Simulation summary

| Formula | Symmetry | Case | Theory | Remark | Computed widest gap near the Fermi level [eV] | Computed gap between filled and empty levels [eV] |
|---|---|---|---|---|---|---|
| WMoS3Se | #156 | arsenic substitutional on selenium, 1 in 4 | r²SCAN | doubtful: the moment doesn't fit the electron count, so bands are partly filled on this k-mesh | 0.691 | 0.000 |